Calculated properties

| crystal | symmetry | system | method | remark | result |
|---|---|---|---|---|---|
| [Ca(H₂O)₉]²⁺ + C₅H₇O₂⁻ = [Ca(C₅H₇O₂)(H₂O)₅]⁺ + 4 H₂O (aqueous) | - | ligand, in any protonation state: acetylacetonate | ωB97M-V/SMD//B3LYP-D4 with no outer waters | this method missed its lab check; the method's mean absolute error on like measurements is 8.1 log units | log10 of the binding constant at 25 °C 13.2; standard Gibbs energy of reaction at 25 °C -75.5 kJ/mol |
| F⁻-induced Si–N bond scission in Si(OH)₃-NH₂ (a cluster representing silicon nitride) in water | - | no further explicit waters, etchant at 1 mol/L, associative path | ωB97M-V/SMD//B3LYP-D4 | this method missed its lab check; the change with temperature is unreliable; with so few waters the separated reactants lie too high, so the etchant seems too reactive; ωB97M-V's Si-N barriers are far below those from measured etch rates | Gibbs energy barrier at 80 °C (largest rise from the reactants or any minimum reached first) 54.4 kJ/mol; log10 of the Eyring rate per bond in s⁻¹ (80 °C, 1 mol/L of etchant) 4.8 |
| Ti-doped ferromagnetic Ni(100) (one Ni site substituted, 3.4 Å below the surface) | - | - | BEEF-vdW on rescaled rev-vdW-DF2 geometries | the same calculation in rev-vdW-DF2 missed its lab check on pure metals | substitution energy (Ti taken from solid Ti, Ni returned to ferromagnetic solid Ni) -1.44 eV; segregation energy (from the like site 5.2 Å deep, negative if this site is favored) 0.02 eV |
| zircon (O₄SiZr) | - | Vac_Si, most favourable atomic arrangement for each defect charge | DD-r2SCAN | a doubtful state; the supercell may bias an open shell's anisotropy; not checked against measurements | lowest principal value of the elastic dipole (positive if it expands the crystal) (charge -1, Fermi level at the valence band top) -3.2 eV; middle principal value of the elastic dipole (positive if it expands the crystal) (charge -1, Fermi level at the valence band top) 7.1 eV; highest principal value of the elastic dipole (positive if it expands the crystal) (charge -1, Fermi level at the valence band top) 13.1 eV |
| CoSi₂ | #225 | exactly stoichiometric | PBEsol + transition-state theory with r2SCAN vibrations | the same calculation in r2SCAN missed its lab check on diffusion in compounds; the vibrations may not be converged with the k-points; a lower path may exist | log10 of the net-transport (not tracer) diffusivity of Co in cm²/s at 100 °C -45.2; log10 of the net-transport (not tracer) diffusivity of Co in cm²/s at 300 °C -30.4; log10 of the net-transport (not tracer) diffusivity of Co in cm²/s at 400 °C -26.3 |
| gas-phase reaction Ge(allyl)Me3 → GeMe3 + allyl | - | - | CCSD(T)//PBE0-D3(BJ) | not checked against measurements; the program warned about an electronic state | bond dissociation enthalpy at 298 K 280.3 kJ/mol |
| cyclo[C(CHCH₂)CHCHCHCH] on Si-terminated IrSi(011) (axes b < a < c) | - | - | RPBE//rev-vdW-DF2 | the same calculation in rev-vdW-DF2 missed its lab check | formation energy (against CH4(g) and H2(g)) 9.04 eV |
| CH₃CCH adsorbate on Al₃Ta(110), Al-terminated | - | - | RPBE//rev-vdW-DF2 | the same calculation in rev-vdW-DF2 missed its lab check on binding energies | harmonic free energy of adsorption at 10 Pa (200 °C) 0.36 eV; harmonic free energy of adsorption at 10 Pa (300 °C) 0.62 eV; harmonic free energy of adsorption at 10 Pa (400 °C) 0.88 eV |
| gas-phase reaction PH2Et → PH2 + Et | - | - | r2SCAN-D4//PBE0-D3(BJ) | - | bond dissociation enthalpy at 298 K 264.0 kJ/mol |
| clean TiN(100) | - | reaction Hf(NMe2)4 → C8H23HfN4* + H* (by C-H scission, on the surface's metal atoms; Hf(NMe2)4 = tetrakis(dimethylamido)hafnium) at a full inhibitor layer of acetic acid (bound by AcOH → C2H3O2* + ½ H2; 5.6 per nm²), 1.78 nm² supercell, gas pressure 10 Pa | transition-state theory on r2SCAN+rVV10 | not checked against measurements; from a constrained structure, not a true saddle; its electronic state is in doubt; the final products' energy is unknown; with estimated vibrations | log10 of the net rate per site in s⁻¹, ignoring competing reactions (150 °C) -37.1; log10 of the net rate per site in s⁻¹, ignoring competing reactions (250 °C) -31.4; log10 of the net rate per site in s⁻¹, ignoring competing reactions (350 °C) -27.6 |
| amorphous InGaZnO4 of low density (4.75 g/cm³) | - | In atom (bonded to 5 O at 2.08 to 2.26 Å), defect-free, quenched sample 7 | HSE06 on r2SCAN geometries | such values missed their lab check, which had only other elements; a learned potential made the glass | quadrupole coupling C_Q of ¹¹⁵In 230 MHz |
| β-phase Si₃N₄(0001) at coverages of 6.0 NH₂ nm⁻² and 6.0 NH nm⁻² | - | reaction N-SiH2I* + NH2 → N-SiHI* + NH3 (hydrogen abstraction by a radical; following N-H* + SiH2I2 → N-SiH2I* + HI; the grafted Si is bonded to one NH of the surface), lateral cell size 1.50 nm² | transition-state theory on RPBE//r2SCAN+rVV10 | not checked against measurements | log10 of the rate of crossing the barrier in s⁻¹ (from the gas at 1 Torr, per free site, 100 °C) 2.8; log10 of the rate of crossing the barrier in s⁻¹ (from the gas at 1 Torr, per free site, 200 °C) 2.9; log10 of the rate of crossing the barrier in s⁻¹ (from the gas at 1 Torr, per free site, 300 °C) 3.0; log10 of the rate of crossing the barrier in s⁻¹ (from the gas at 1 Torr, per free site, 400 °C) 3.1 |
| AlSb | - | C_Sb, each chemical potential set to the energy per atom of the pure element | rev-vdW-DF2 with HSE06 band edges | not checked against measurements | formation energy with Fermi level in mid gap 1.16 eV; most stable charge with Fermi level in mid gap -1 e |
| Ba-alloyed SrTiO₃ perovskite with 7 Ba on the Sr sublattice per 8 formula units | - | single SQS, zero stress, space group R3m, pseudocubic axes a ≤ b ≤ c | LDA | the same calculation in PBEsol on the r2SCAN+rVV10 structure missed its lab check | optical permittivity along a 6.31; optical permittivity along b 6.31; optical permittivity along c 6.31 |
| amorphous In-Ga-Zn-O (In:Ga:Zn = 5:1:3) | - | Zn atom (bonded to 4 O; 3.92 Å from the defect) at an O vacancy (charge 0; the missing O was bonded to 2 In, 1 Ga and 1 Zn; nearest metals Ga at 1.7 Å, Zn at 1.7 Å, In at 2.5 Å, In at 3.0 Å and Ga at 3.5 Å) | r²SCAN | not checked against measurements; a learned potential made the glass; with the core hole its sign may differ | initial-state Zn 1s binding-energy shift (relative to its element's mean in the defect-free film) 0.04 eV; initial-state Zn 1s binding-energy shift (relative to the same atom without the defect) -0.16 eV |
| Si(110):H with one Si–H bond per top-layer atom | - | reaction Si-H* + BCl3 → Si-Cl* + BHCl2, slab cell with a surface area of 1.25 nm² | ωB97M-V//r2SCAN+rVV10 | not checked against measurements | reaction energy (from the separated reactants to the adsorbed products) -0.51 eV; reaction energy (from the separated reactants to the separated products) -0.26 eV; desorption energy of the gaseous product 0.25 eV |
| amorphous In-Ga-Zn oxide (In:Ga:Zn = 3:1:2) | - | O atom (bonded to 1 In and 2 Ga at 1.86 to 2.08 Å), defect-free, quenched sample 6 | LAK on r2SCAN geometries | such values missed their lab check; a learned potential made the glass | quadrupole coupling C_Q of ¹⁷O 3.18 MHz |
| unmodified (101̄0) surface of B4-type (wurtzite) ZnO | - | ligand transfer O* + MoF6 → O-MoF5* + F*, which hands F to a top Zn atom (originally bonded to 3 O), A = 1.34 nm² per surface cell | HSE06-D3(BJ)//r2SCAN+rVV10 | not checked against measurements | adsorption energy before reaction (negative if bound) -2.22 eV; reaction energy (from the separated reactants to the product) -1.98 eV |
| H interstitial near the interfaces of a Hf₀.₅Zr₀.₅O₂/SiO₂/Si(001) gate stack | - | 6.5 Å into the Si from interface 1, the upper (001) face of Si against SiO2, bonded to 2 Si at charge +1, bonded to 1 Si at charge -1, Fermi level at the VBM of Si, against H2 molecules | HISS | one site in one model; not checked against measurements | formation energy (charge 0) 1.83 eV; formation energy (charge -1) 2.80 eV |
| a free-standing (101) film of 8 cation layers cut from polar orthorhombic (Pca21) Hf0.5Zr0.5O2 | - | polar axis c, Hf and Zr in alternate planes, 1×2 cell, with 1 × (OH⁻ added on the positive face and H⁺ added on the negative face) per 74 Å² cell | r2SCAN+rVV10 | not checked against measurements | mean cation Bader charge in cation layer 1 (counted from the polarization's positive face) 2.59 e; mean cation Bader charge in cation layer 2 (counted from the polarization's positive face) 2.65 e; mean cation Bader charge in cation layer 3 (counted from the polarization's positive face) 2.67 e; mean cation Bader charge in cation layer 4 (counted from the polarization's positive face) 2.67 e; mean cation Bader charge in cation layer 5 (counted from the polarization's positive face) 2.67 e; mean cation Bader charge in cation layer 6 (counted from the polarization's positive face) 2.67 e |
| a 3-atom Mo cluster on bare Si0.5Ge0.5(100), with buckled dimers (p(2×2)) | - | lowest form found, unreacted with the surface | r2SCAN+rVV10 | this method missed its lab check; may include a change of the surface itself; an atom lies within the surface; rests on an intact structure that is metastable against reacting with the surface | binding energy per atom against isolated adatoms (positive if bound) 0.55 eV; energy to detach one atom as an isolated adatom 0.69 eV; energy per atom relative to the bulk metal 1.59 eV; binding energy per atom against free atoms (positive if bound) 4.40 eV |
| perovskite phase of BaTiO₃ | - | R3m phase, (001) film, biaxial strain of 0%, a ≤ b in pseudocubic notation | r2SCAN+rVV10 | this method missed its lab check; the cell is polar, so this may be a frozen ferroelectric's response; r2SCAN+rVV10 missed a lab check of how strain shifts anatase's soft mode | soft-mode frequency along a 175 cm-1; soft-mode frequency along b 175 cm-1; soft-mode frequency along c 177 cm-1; soft-mode share of the ionic permittivity along a 0.15; soft-mode share of the ionic permittivity along b 0.15; soft-mode share of the ionic permittivity along c 0.21 |
| gas-phase dissociative electron attachment e⁻ + Mo(NtBu)Br → Mo(NtBu) + Br⁻ | - | - | ωB97M-V//ωB97X-D3(BJ) | not checked against measurements; a ground state's spin is unsure | thermochemical threshold energy at 0 K 1.08 eV |
| gaseous ScCl2Br | - | name: bromodichloroscandium | CCSD(T)//ωB97X-D3(BJ) | not checked against measurements | vertical ionization energy 11.12 eV; adiabatic ionization energy 10.60 eV; vertical electron affinity 1.60 eV; adiabatic electron affinity 1.82 eV; anion vertical detachment energy 2.11 eV |
| MoO(NH)/β-Mo₂N(001) (mixed Mo/N termination) | - | - | rev-vdW-DF2 | this method missed its lab check | formation energy (against Mo(s), NH3(g), H2O(g) and H2(g)) -1.41 eV |
| single Cu adatom on the Ir(111) surface | - | - | GGA-PBEsol | the same calculation in r2SCAN+rVV10 missed its lab check on metal adatoms | adsorption energy from the free atom (negative if bound) -3.586 eV |
| C₂H₂/ScSi(010) (Sc/Si-terminated, axis convention c < a < b) | - | - | detailed balance with unit sticking on rev-vdW-DF2 | this method missed its lab check on binding energies; the program warned about an electronic state | log10 of the desorption rate constant in s⁻¹ (200 °C) -4.8; log10 of the desorption rate constant in s⁻¹ (300 °C) -1.0; log10 of the desorption rate constant in s⁻¹ (400 °C) 1.6 |
| amorphous ternary oxide containing indium and gallium in a mole ratio of 1 to 2 | - | H atom (of a hydroxyl; nearest O at 0.978 and 1.93 Å; its O has Ga at 2.09 Å (which has 5 O), In at 2.22 Å (6 O), Ga at 2.30 Å (5 O)) at interstitial H (charge -1; as a hydroxyl; nearest metals Ga at 2.5 Å, In at 2.6 Å, Ga at 2.6 Å, In at 2.8 Å and Ga at 2.9 Å) | r²SCAN | such values missed their lab check, which had only other elements; a learned potential made the glass; metals trap two of the electrons, and in HSE06 such forms are almost never as stable as charge +1; includes a lasting rearrangement of the glass | quadrupole coupling C_Q of ²H 0.255 MHz; field-gradient asymmetry η 0.07 |
| reaction Al(C2H5)(hfac)* → Al(C2H5)* + hfac* on Al-terminated θ-CuAl2(001) | - | hfac: hexafluoroacetylacetonate | harmonic transition-state theory on r2SCAN+rVV10//rev-vdW-DF2 | the same calculation in rev-vdW-DF2 missed its lab check on barriers; no saddle was found on the path | log10 of the forward rate constant in s⁻¹ (200 °C) 1.3; log10 of the forward rate constant in s⁻¹ (300 °C) 3.6; log10 of the forward rate constant in s⁻¹ (400 °C) 5.3 |
| formation of the CHF₂⁺/C₂F₅⁻ ion pair in electron collisions with free CF₃CF₂CHF₂ molecules | - | parent molecule: 1,1,1,2,2,3,3-heptafluoropropane | PBE0-D3(BJ)//ωB97X-D3(BJ) | not checked against measurements | thermochemical threshold energy at 0 K 10.81 eV |
| amorphous In-Ga-Zn oxide (In:Ga:Zn = 3:1:1) | - | O atom (bonded to 1 In, 1 Ga and 1 Zn at 1.83 to 2.10 Å), defect-free, quenched sample 1 | LAK on r2SCAN geometries | such values missed their lab check; a learned potential made the glass | quadrupole coupling C_Q of ¹⁷O 4.10 MHz |
| bare Ru(0001) | - | reaction MoO2Br2 → MoOBr2* + O*, 1.01 nm² cell | RPBE//r2SCAN+rVV10 | not checked against measurements; a structure isn't fully relaxed; other bonds change too | reaction energy (from the separated reactants to the adsorbed products, with the surface annealed) -1.27 eV |